Simulation summary

When the etch step (*Ge)(*GeH)2Ge(NH2) + HCl(g) → (*Ge)(*GeH)GeCl(NH2) + *GeH2 (HCl breaking the Ge-Ge chain bond) on Ge(110) with a monolayer of H (one on each outermost Ge atom) (computational cell spanning 1.36 nm² in the surface plane) is calculated with HSE06-D3(BJ)//r2SCAN+rVV10 (remark: not checked against measurements), the energy change on forming the product from the separated reactants is 0.78 eV.

We ran optB88-vdW//rev-vdW-DF2 on the reaction Ir(C2H4)2(acac)* → Ir(C2H4)(acac)* + C2H4* on Ir(100) (acac: acetylacetonate) (remark: this method puts whole depositions too far uphill) and found that its reaction energy at infinite separation of the adsorbed species is -1.21 eV.

We ran optB88-vdW//rev-vdW-DF2 on the reaction SiH3CH3* → SiH2CH3* + H* on Co/Si-terminated CoSi(100) precovered with 1.3 iPr-amd per nm² (1.56 nm² cell, iPr-amd: N,N'-diisopropylacetamidinate) (remark: not checked against measurements; it may split as it lands) and found that its reaction energy at infinite separation of the adsorbed species is -0.35 eV.

We ran r2SCAN+rVV10//rev-vdW-DF2 on the reaction SiH3CH3* → CH3* + SiH3* on Si-terminated tetragonal MoSi2(112) precovered with 3.6 (Cp) per nm² (1.65 nm² cell) (remark: not checked against measurements; the layer rearranges into a higher form than its reference, and a lower one may exist; the search may have missed a lower arrangement of the layer) and found that its reaction energy at infinite separation of the adsorbed species is -0.22 eV.

When the etch step *Al + *OH + HCl(g) → *Al-Cl + H2O(g) (HCl turning OH into H2O) on hydroxylated α-Al2O3(0001), with 5.1 terminal OH and 5.1 bridging OH per nm² (1.37 nm² cell) is calculated with HSE06-D3(BJ)//r2SCAN+rVV10 (remark: not checked against measurements), the reaction energy from separated reactants to separated products is -0.42 eV, the adsorbed product complex energy with respect to the isolated reactants is -1.16 eV and the desorption energy E_des of the volatile product is 0.73 eV.

When the reaction Ni(CH3N(CH3)CH2CHN(CH3)CH3)* → Ni* + CH3N(CH3)CH2CHN(CH3)CH3* on Ni/Si-terminated NiSi(010) (axes b < a < c) is calculated with optB88-vdW//rev-vdW-DF2 (remark: this method puts whole depositions too far uphill), the reaction energy at infinite separation of the adsorbed species is 0.06 eV.

When ZrCl2* + H* ⟶ ZrCl* + HCl* on the Al-terminated (110) slab of ZrAl3 in the D0₂₃ structure is calculated with RPBE//rev-vdW-DF2 (remark: this method puts whole depositions too far uphill), the reaction energy at infinite separation of the adsorbed species is 1.67 eV.

We ran r2SCAN+rVV10//rev-vdW-DF2 on HCOOH* → HCOO* + H* on Ru(0001) precovered with 2.0 CH2CHCHCH2/nm² (1.02 nm² of surface per periodic cell) (remark: not checked against measurements) and found that its reaction energy at infinite separation of the adsorbed species is -1.17 eV.

We ran r2SCAN+rVV10 on the reaction O2 → O* + O* (dissociative adsorption) on clean Ta(110) (cell cross-section 1.23 nm² parallel to the surface) (remark: not checked against measurements) and found that its E(product) − E(separated reactants) is -10.84 eV.

We ran rev-vdW-DF2 on cyclo[CH(SiCl3)CHCHCHCH]* → (Cp)* + SiCl3* on the Si/Ti-terminated C54-TiSi2(131) surface (axes a < b < c) (remark: not checked against measurements) and found that its reaction energy at infinite separation of the adsorbed species is -2.20 eV.

When the etch step COF2(g) → COF (on 1 La and 1 O) + F (on 3 La), with the surface's La-O formed (COF2 breaking its C-F bond) on bare hexagonal La2O3(0001) (computational cell spanning 1.20 nm² in the surface plane) is calculated with RPBE//r2SCAN+rVV10 (remark: not checked against measurements), the energy change on forming the product from the separated reactants is -1.66 eV.

We ran RPBE//r2SCAN+rVV10 on the reaction O-H* + O-B(OiPr)2* → (O)2B(OiPr)* + iPrOH (later ligand exchange; following O-H* + B(OiPr)3 → O-B(OiPr)2* + iPrOH; the grafted B is bonded to one O of the surface) on a-SiO2 surface with an areal OH density of 4.1 × 10¹⁴ cm⁻² (calculated in a cell of 1.45 square nanometers) (remark: not checked against measurements; one patch of a glass that a learned potential made) and found that its energy of the separated products relative to the initial state is 0.15 eV, its energy of reaction to the separated products at the best site found is 0.38 eV, its reaction energy to the adsorbed products, before desorption is 0.67 eV and its E_des of the gas-phase product is -0.53 eV.

When the cleavage of adsorbed SiH2SiH2 into 2 surface-bound SiH2 fragments on the Si-terminated (210) facet of HfSi (unit cell with b < c < a) is calculated with RPBE//rev-vdW-DF2 (remark: not checked against measurements), the reaction energy at infinite separation of the adsorbed species is 0.25 eV.

We ran rev-vdW-DF2 on r2SCAN+rVV10 geometries on the reaction Ge-O + CH3OH → Ge-OCH3 + H-O of one molecule with one Ge-O bond in amorphous-phase GeO2 (one representative site, d(Ge–O) = 1.76 Å, ∠Ge–O–Ge = 126°, attacked Ge bound to 4 O, leaving O to 2 Ge) (remark: the same calculation in r2SCAN+rVV10 missed its lab check on reaction energies; a learned potential made the glass; the attacked bond doesn't fully break) and found that its energy of the product minus that of the free molecule plus the empty glass is 0.42 eV.

We ran RPBE//rev-vdW-DF2 on the reaction Al(N(CH3)2)2(EtCp)* → Al(N(CH3)2)(EtCp)* + N(CH3)2* on Al/Ru-terminated RuAl(110) (remark: this method puts whole depositions too far uphill; an adsorbate's ring lies on the surface, and has nearly left its metal) and found that its reaction energy at infinite separation of the adsorbed species is 0.47 eV.

When the reaction N2H4* → 2 NH2* on Rh(211) precovered with 1.7 (EtCp) per nm² (1.78 nm² cell) is calculated with optB88-vdW//rev-vdW-DF2 (remark: not checked against measurements), the reaction energy at infinite separation of the adsorbed species is -2.26 eV.

We ran HSE06-D3(BJ)//r2SCAN+rVV10 on the reaction O-Sn(iPr)(NMe2)2* + H2O → O-Sn(iPr)(NMe2)(OH)* + HNMe2 (co-reactant's ligand exchange; following O-H* + Sn(iPr)(NMe2)3 → O-Sn(iPr)(NMe2)2* + HNMe2; the grafted Sn is bonded to one O of the surface) on hydroxylated rutile SnO2(110) with 4.7 on-top OH and 4.7 bridging OH per square nanometre (cell cross-section 1.29 nm² parallel to the surface) (remark: not checked against measurements; other bonds change too; sensitive to the slab's thickness) and found that its reaction energy from separated reactants to separated products is -0.20 eV, its product-complex energy relative to the separated reactants (products adsorbed, not yet desorbed) is -0.84 eV and its desorption energy of the gas-phase product is 0.63 eV.

We ran rev-vdW-DF2 on the reaction Si2Cl6* → 2 SiCl3* on Sc/Si-terminated ScSi(010) (axes c < a < b) (remark: not checked against measurements) and found that its reaction energy at infinite separation of the adsorbed species is -0.89 eV.

We ran RPBE//rev-vdW-DF2 on the reaction SiC(CH3)(NCH3)2* → Me-amd* + Si* on Ni(111) (Me-amd: N,N'-dimethylacetamidinate) (remark: not checked against measurements) and found that its reaction energy at infinite separation of the adsorbed species is -1.74 eV.

When the etch step (*N)2SiF2 + COF2(g) → (*N)SiF3 + *N(COF) (COF2 breaking the Si-N back bond; once the site has reacted with 1 HF; the site also has a dative bond to *NH2) on β-Si3N4(0001) with 6.0 F and 6.0 NH per nm² (1.50 nm² cell) is calculated with HSE06-D3(BJ)//r2SCAN+rVV10 (remark: not checked against measurements; other bonds change too), the reaction energy ΔE at the best site identified (product minus isolated reactants) is -0.19 eV.

When Si2H6* → 2 SiH3* on Si-terminated NbSi2(10-12) with 16.3 nm⁻² of preadsorbed F (1.53 nm² of surface per periodic cell) is calculated with optB88-vdW//rev-vdW-DF2 (remark: not checked against measurements; the surface itself rearranges; it may split as it lands; the layer rearranges into a higher form than its reference, and a lower one may exist; the layer has a lower arrangement that the search missed; may include a further rebuilding of the surface), the reaction energy at infinite separation of the adsorbed species is 1.08 eV.

When the reaction Al(iPr-amd)I* → AlI* + iPr-amd* on Al/Cu-terminated θ-CuAl2(101) (iPr-amd: N,N'-diisopropylacetamidinate) is calculated with r2SCAN+rVV10//rev-vdW-DF2 (remark: this method puts whole depositions too far uphill), the reaction energy at infinite separation of the adsorbed species is 0.47 eV.

When the reaction HfCp(NH)* + H* → Hf(NH)* + CpH* on Hf/N-terminated HfN(100) is calculated with optB88-vdW//rev-vdW-DF2 (remark: this method puts whole depositions too far uphill), the reaction energy at infinite separation of the adsorbed species is 1.57 eV.

We ran rev-vdW-DF2 on the surface reaction Mo(NH3)P(PF3)(ads) → Mo(NH3)P(ads) + PF3(ads) on Mo/N-terminated β-Mo2N(001) (remark: this method puts whole depositions too far uphill) and found that its reaction energy at infinite separation of the adsorbed species is 0.18 eV.

We ran rev-vdW-DF2 on r2SCAN+rVV10 geometries on the reaction La-O + HF → La-F + H-O of one molecule with one La-O bond in amorphous La2Hf2O7 (at one 2.28 Å bond picked for a low product, with the attacked La bonded to 7 O, and the leaving O to 3 La at angles of 91° and 147° to the bond) (remark: the same calculation in r2SCAN+rVV10 missed its lab check on reaction energies; a learned potential made the glass; other bonds change too; the search is unsure in glasses with a metal; the molecule falls apart with no barrier) and found that its energy of the product minus that of the free molecule plus the empty glass is -1.93 eV.

When AlHCl2(a) → AlHCl(a) + Cl(a) on the Al-terminated (100) face of NiAl is calculated with RPBE//rev-vdW-DF2 (remark: this method puts whole depositions too far uphill), the reaction energy at infinite separation of the adsorbed species is -0.47 eV.

We ran RPBE//r2SCAN+rVV10 on the ligand transfer F* + B(CH3)3 → CH3* + BF(CH3)2, which hands CH3 to a top Li atom (originally bonded to 5 F) on LiF(100) (1.18 nm² cell) (remark: not checked against measurements; the ligand ends on another atom) and found that its reaction energy from the separated reactants to the separated products is 2.03 eV.

We ran rev-vdW-DF2 on r2SCAN+rVV10 geometries on the reaction Si-O + HF → Si-F + H-O of one molecule with one Si-O bond in amorphous-phase Y2Si2O7 (one representative site, d(Si–O) = 1.67 Å, ∠Si–O–Si = 123°, attacked Si bound to 4 O, leaving O to 2 Si) (remark: the same calculation in r2SCAN+rVV10 missed its lab check on reaction energies; a learned potential made the glass; other bonds change too; the search is unsure in glasses with a metal) and found that its energy of the product minus that of the free molecule plus the empty glass is 0.33 eV.

When the reaction Mg-O + HF → Mg-F + H-O of one molecule with one Mg-O bond in amorphous CaMgSi2O6 (at one 1.91 Å bond picked for a low product, with the attacked Mg bonded to 5 O, and the leaving O to 1 Si, 1 Mg and 1 Ca at angles of 98° and 123° to the bond) is calculated with rev-vdW-DF2 on r2SCAN+rVV10 geometries (remark: the same calculation in r2SCAN+rVV10 missed its lab check on reaction energies; a learned potential made the glass; other bonds change too; the search is unsure in glasses with a metal; the molecule falls apart with no barrier; the attacked bond doesn't fully break), the energy of the product minus that of the free molecule plus the empty glass is -1.57 eV.

When the reaction Si-C + HCl → Si-Cl + H-C of one molecule with one Si-C bond in H-containing amorphous SiOCN (11 at.% H, simulated as Si40O40N18C10H14) (attack on Si bonded to 3 O and 1 C, cleaving one 1.98 Å bond to C that carries 2 H and 2 Si, at 101°, 102° and 140° to that bond, site chosen for low TS energy) is calculated with r2SCAN on r2SCAN+rVV10 geometries (remark: the same calculation in r2SCAN+rVV10 missed its lab check on reaction energies; the glass is a bond-switching model; includes a lasting rearrangement of the glass), the energy of the product minus that of the free molecule plus the empty glass is -2.49 eV.

When decomposition of adsorbed SiCl(CH3)3 to adsorbed SiCl(CH3)2 and adsorbed CH3 on the W(110) surface is calculated with RPBE//rev-vdW-DF2 (remark: not checked against measurements), the reaction energy at infinite separation of the adsorbed species is -0.73 eV.

We ran PBE0-D3(BJ) on r2SCAN+rVV10 geometries on the reaction B-O + H2 → B-H + H-O of one molecule with one B-O bond in amorphous Si30B8O72 (borosilicate glass, 4 B : 15 Si) (local environment of one typical 1.37 Å bond: 3 O around the attacked B, 1 B and 1 Si around the departing O, with a 118° bond angle at the latter) (remark: the same calculation in r2SCAN+rVV10 missed its lab check on reaction energies; the glass is a bond-switching model; the attacked bond doesn't fully break) and found that its energy of the product minus that of the free molecule plus the empty glass is 0.91 eV.